Task: estimate the r²SCAN result for InGaZnO4:Ge (R3m) at a doping concentration of 4.9×10²⁰ cm⁻³ (4% of Zn replaced) (crystal with Ga and Zn in separate layers, periodic array of neutral dopants, at the undoped r2SCAN lattice, no spin-orbit coupling) (remark: not checked against measurements).
Answer: Fermi energy E_F above the conduction-band minimum (CBM) 1.137 eV

Task: estimate the HSE06 ΔSCF on r2SCAN+rVV10 geometries result for a surface O atom (bonded to 3 Zn, and to Ge of the adsorbate; level with the adsorbate-free surface's top heavy atom) beside reacted GeH4 (split into GeH3 (on O) and H (on Zn)) on bare wurtzite ZnO(10-10) (coverage 0.75 per nm²) (remark: its lab check passed, but had no case like this; other products may be lower).
Answer: O 1s core-level binding energy (CLBE, from the surface's pre-adsorption vacuum level, aligned to one measured peak) 536.29 eV and O 1s BE shift from the substrate signal 0.91 eV

Task: estimate the ωB97X-D3(BJ) result for the gas-phase ligand exchange Ni(CH2CHCH2)Cp + SiH2I2 → NiCpI + SiH2ICH2CHCH2.
Answer: relative entropy ΔS of the singlet TS in step 2 of 2 at 298 K and 1 bar (separated reactants as zero) -185.1 J/(mol K) and zero-point energy contribution to the transition-state enthalpy relative to the separated reactants (singlet pathway, step 2 of 2) 4.1 kJ/mol

Q: What does r2SCAN+rVV10 give for BCl3 adsorbed on bare GaSb(110) (coverage 0.63 per nm², intact)?
A: The deformation energy of the surface is 0.33 eV, the E_def(adsorbate) is 1.55 eV, the adsorbate-slab interaction energy, excluding deformation energies is -2.64 eV, the dispersion component of the adsorption energy from the nonlocal correlation functional is -0.34 eV, the zero-point vibrational energy difference upon adsorption is -0.01 eV and the highest harmonic vibrational frequency of the adsorbate is 733 cm-1.

Q: What does harmonic transition-state theory on optB88-vdW//rev-vdW-DF2 give for the dissociation of adsorbed SiHCl3 into adsorbed SiCl3 and H on the Si-terminated C54-TiSi2(111) surface precovered with 8.8 CH3/nm² (1.36 nm² cell) (remark: the same calculation in rev-vdW-DF2 missed its lab check on clean surfaces' barriers; the barrier may be too high, as the path starts above the reactants' lowest state; the surface itself rearranges; the layer rearranges into a higher form than its reference, and a lower one may exist; may include a further rebuilding of the surface; a lower path, on which other bonds change too, may exist; the barrier may be too low, as DFT didn't follow the whole path; may be too fast, as any rise to the separated fragments isn't counted)?
A: The log10 of the probability of reaction per impinging gas molecule at 300 °C, provided the layer does not block it is -12.9.

Task: estimate the ωB97M-V/SMD//B3LYP-D4 result for the aqueous cleavage of the Hf-O bond of Hf(OH)F2-OHf(OH)3 (a cluster model of HfO2) by H3PO4 (3 further explicit waters, etchant at 1 mol/L, an alternative to the lowest path found, a path on which the metal first binds the new group) (remark: this method missed its lab check; the metal has fewer neighbors than in many solids, so may react far more easily than its film; the metal may hold too few waters; ωB97M-V's barriers on metals are below measured ones; forms with a further bridge, which can be much lower, were left out).
Answer: largest free energy barrier at 25 °C measured from the reactants or any preceding minimum 64.1 kJ/mol

Task: estimate the HSE06 result for C on Sb's site in BiSbTe3 (P2/m) (an ordered alloy, with the pure elements as reservoirs) (remark: an unsure finite-size correction; not checked against measurements).
Answer: formation energy (E_F = E_g/2) 4.45 eV, thermodynamically stable charge state at E_F = E_VBM + E_g/2 0.00 e, defect formation energy of the +1 charge state for E_F at the valence band edge 4.14 eV, defect formation energy of the 0 charge state for E_F at the valence band edge 4.45 eV and defect formation energy of the -1 charge state for E_F at the valence band edge 4.97 eV

Task: estimate the LAK on r2SCAN geometries result for a Ga atom (bonded to 4 O; to 5 O without the defect; 2.32 Å from the defect) at an O vacancy holding one H (charge +1; as H on metal; the missing O was bonded to 1 Ga and 3 Zn; nearest metals Zn at 2.0 Å, Zn at 2.2 Å, Ga at 2.3 Å, Zn at 2.7 Å and Zn at 3.3 Å) in amorphous indium gallium zinc oxide with an atomic ratio of In:Ga:Zn = 2:1:2 (remark: such values missed their lab check; a learned potential made the glass).
Answer: quadrupole interaction constant C_Q of the ⁷¹Ga nucleus 35.1 MHz

Q: What does HSE06 + one-dimensional multiphonon theory give for Sb_{In} in cubic InP (F-43m) (net spin 0 μB at charge +2 and 1 μB at charge +1) (remark: from an extrapolated curve; such values missed their lab check badly, and real capture can be far faster)?
A: The direct non-radiative multiphonon capture cross-section for electrons at room temperature, defect initially in charge state +2 is 2.7e-13 cm², the direct non-radiative multiphonon capture cross-section for electrons at 150 K, defect initially in charge state +2 is 2.9e-13 cm², the direct non-radiative multiphonon capture cross-section for electrons at 450 K, defect initially in charge state +2 is 2.5e-13 cm², the nonradiative electron capture coefficient at room temperature, direct multiphonon emission, for a center initially in charge state +2 is 1.1e-05 cm³/s and the local Arrhenius activation energy of the electron-capture cross-section σ_n at about 300 K, trap charge +2 before capture is 0.00 eV.

Q: What does LAK on r2SCAN geometries give for an In atom (bonded to 5 O; 2.67 Å from the defect) at interstitial H (charge -1; as a hydroxyl; nearest metals Zn at 2.5 Å, Zn at 2.6 Å, Zn at 2.6 Å, In at 2.7 Å and In at 2.8 Å) in amorphous ternary oxide containing indium and zinc in a mole ratio of 2 to 1 (remark: such values missed their lab check, which had only other elements; a learned potential made the glass; it may ionize in a larger cell; metals trap two of the electrons, and in HSE06 such forms are almost never as stable as charge +1)?
A: The C_Q(¹¹⁵In) is -123 MHz.

Task: estimate the TASK result for a Ga dangling bond (backed by three As) with Ge in place of the Ga near the interface of Al2O3 on In0.5Ga0.5As(110) (0.8 Å into the In0.5Ga0.5As from interface 2, the lower (110) face of In0.5Ga0.5As against Al2O3) (remark: one site in one model; the same calculation in HSE06 missed its lab check).
Answer: +1/0 trap level above the In0.5Ga0.5As valence band edge 0.05 eV

Q: What does r2SCAN ΔSCF give for the C_{O}-Si_{Al} associate in alpha-Al2O3 (R-3c) (charge -3, atom: Si with 1 C at 1.70 Å and 2 O at 1.80 Å, part of the defect) (remark: such values missed their lab check; the frozen core may make Si's shifts 10 to 20% too large)?
A: The Si 2p binding energy minus that of silicon substituting for aluminum in charge state +1 is -6.41 eV, the initial-state component of the Si 2p XPS chemical shift, referenced to silicon substituting for aluminum in the +1 charge state is -5.98 eV and the final-state contribution to the Si 2p core-level shift relative to Si on the Al site in charge state +1 is -0.43 eV.

Q: What does RPBE give for an individual V atom on the (10-10) surface of Ru (remark: the same calculation in r2SCAN+rVV10 missed its lab check on barriers; the slab's magnetism may be an artefact)?
A: The hopping barrier along the easiest diffusion direction is 0.272 eV and the hopping diffusion barrier E_hop along the next-easiest direction after the easiest is 0.773 eV.

Task: estimate the PBEsol ΔSCF on r2SCAN+rVV10 geometries result for a Cl atom (bonded to Ge of the surface) of reacted Cl2 (split into Cl (on Ge) and Cl (on Si)) on dimerized (100) face of Si0.5Ge0.5, each dimer carrying OH on its silicon atom and H on its germanium atom, with the OH groups zigzagging from side to side along the row (coverage 0.82 per nm²) (remark: not checked against measurements; one random arrangement of the alloy; other products may be lower).
Answer: Cl 2p3/2 core-level shift with respect to Cl bound to another Cl in gaseous Cl2 -4.69 eV

Task: estimate the r2SCAN-D4/SMD//B3LYP-D4 with 12 explicit outer waters result for the single-electron reduction of the [TiOCl2(OH)(H2O)2]⁻ anion to the [TiCl2(OH)3(H2O)]²⁻ dianion in aqueous solution (remark: the method's mean absolute error on like measurements is 0.30 V).
Answer: standard reduction potential vs. SHE -1.01 V

Q: What does GGA-PBEsol give for the band of the rock of CH3 bonded to Si (mixed with the antisymmetric Si-C stretch of CH3 bonded to Si; the 2nd highest in wavenumber of 3 such; 2 modes per cell) at the reacting site before the step O-SiMe3* + SiCl4 → O-SiCl3* + SiMe3Cl (earlier: SiMe3(NMe2) binds at O-H and loses NMe2 as HNMe2) on α-cristobalite SiO2(101) surface with 4.9 single silanol groups per nm² (1.6 nm² cell) (remark: such values missed their lab check in r2SCAN+rVV10)?
A: The intensity-weighted harmonic frequency ΣI_iω_i/ΣI_i is 740 cm-1.

Q: What does ωB97M-V/SMD//B3LYP-D4 give for the intermediate in the aqueous cleavage of the Si-O bond of Si(OH)2-O in the ring Si(OH)2O(SiH2O)3 (a cluster model of SiO2) by HO2⁻ (keeping its O-O bond) (3 further explicit waters, etchant at 1 mol/L, associative path; at this point: adduct)?
A: The WBI of the Si–O bond to the leaving group is 0.62, the IAO net charge q(Si) of the central atom is 1.86 e and the partial charge on the leaving oxygen from intrinsic atomic orbital analysis is -1.01 e.

Task: estimate the transition-state theory with Eckart tunneling on r2SCAN-D4//ωB97X-D3(BJ) result for the gas-phase insertion reaction of SiCl2 with SiH(CH3)3 giving CH3SiH(CH3)SiCl2CH3 (remark: the same calculation in ωB97M-V missed its lab check on rates; may be far slower at low pressure).
Answer: log10 rate constant (cm3 molecule-1 s-1, 100 °C, high-P limit) -26.7, log10 rate constant (cm3 molecule-1 s-1, 200 °C, high-P limit) -24.3, log10 rate constant (cm3 molecule-1 s-1, 300 °C, high-P limit) -22.6 and log10 rate constant (cm3 molecule-1 s-1, 400 °C, high-P limit) -21.5

Q: What does r²SCAN give for NiAl (CsCl prototype), Σ5 (210)[001] symmetric tilt GB, Cu on Al site (substituting for Al 2.1 Å from the boundary plane, one solute atom per 0.73 nm²) (remark: not checked against measurements)?
A: The energy change on moving the solute from a substitutional site in bulk NiAl to the segregation site is 0.11 eV.

Q: What does HSE06 on r2SCAN geometries give for an O atom (bonded to 1 Ga and 3 Zn at 1.84 to 2.09 Å) in amorphous In-Ga-Zn oxide (In:Ga:Zn = 1:1:4) (defect-free, quenched sample 6) (remark: such values missed their lab check; a learned potential made the glass)?
A: The ¹⁷O quadrupolar coupling constant C_Q is -1.92 MHz.

Task: estimate the GGA-PBEsol result for the step along the [0-11] direction, of the type produced by an offcut toward (100), on the (211)-oriented surface of cubic W (Im-3m) (unreconstructed, one layer high) (remark: not checked against measurements; fitted to a few narrow terraces).
Answer: step-step repulsion strength A (energy per length A/w² at step spacing w) -387 meV Å

Task: estimate the rev-vdW-DF2 result for the band of the wag of NH2 bonded to Al (mixed with the rock of NH2 bonded to Al; the higher in wavenumber of 2 such; 3 modes per cell) at the reacting site after the step N-H* + MoO2Cl2 → N-MoO2Cl* + HCl on NH2/H-terminated AlN(10-10) (one NH2 on each surface Al, one H on each surface N) (0.9 nm² cell) (remark: not checked against measurements; the product may have lower forms).
Answer: I_IR per cell (E ⊥ surface) 8.3 km/mol

Task: estimate the DD-r2SCAN result for the B_{Si}-V_{N} associate in sinoite (Si2N2O) (in its lowest form at each charge) (remark: the pair may not be bound; not checked against measurements).
Answer: ΔV_rel (q = -2, E_F = E_V) 3.9 Å^3, relaxation volume in charge state -2 with the Fermi level at the conduction band minimum -16.3 Å^3, strain derivative of the defect formation energy, dE_f/dε, for biaxial tension in the (001) plane, q = -2, E_F at the VBM -19 meV/% and dE_f/dε (uniaxial stress ∥ [100], tensile ε > 0, q = -2, E_F = E_VBM) -64 meV/%

Task: estimate the LAK on r2SCAN geometries result for an In atom (bonded to 5 O; 3.10 Å from the defect) at interstitial H (charge +1; as a hydroxyl; nearest metals Ga at 2.5 Å, In at 2.6 Å, In at 2.8 Å, In at 2.8 Å and In at 3.1 Å) in amorphous In-Ga-Zn oxide (In:Ga:Zn = 2:3:1) (remark: such values missed their lab check, which had only other elements; a learned potential made the glass).
Answer: C_Q(¹¹⁵In) -192 MHz